Simulation summary

When a (110) slab of TbMn4Al8 (space group I4/mmm) (terminated by 2 Mn over 2 Al) is calculated with DFT-r2SCAN, the work function φ is 4.30 eV.